With r²SCAN+rVV10, we obtain for KNdCl4 (space group P4/mmm) a density of 3.24 g/cc and an energy above the convex hull of competing phases of 68 meV/atom.
Calculations on Sn2Nb2O7 (space group P-1) with r²SCAN+rVV10 yield a density of 5.70 g/cc, an energy above the convex hull of competing phases of 75 meV/atom and a cohesive energy per atom of 6.02 eV atom⁻¹.